biaxially strained (−1.5%) clean Si(001)-(2×1), reaction Si2H6(g) → Si2H5* + H* (dissociative adsorption) at the two atoms of one dimer (bare Si and bare Si), 2.29 nm² cell / RPBE//r²SCAN+rVV10 (remark: not checked against measurements) / energy of adsorption before reaction, with negative values for bound states: 0.15 eV / reaction energy relative to the separated reactants: -1.56 eV
α-cristobalite SiO2(101) with a single-silanol surface concentration of 4.9 × 10¹⁴ cm⁻², reaction O-InMe2* + NH2 → O-InMe(CH2)* + NH3 (hydrogen abstraction by a radical; following O-H* + InMe3 → O-InMe2* + CH4; the grafted In is bonded to one O and one OH of the surface), 1.63 nm² cell / RPBE//r²SCAN+rVV10 (remark: not checked against measurements; no other adsorption site was searched) / energy change on reactant adsorption (adsorbed minus separated): 0.14 eV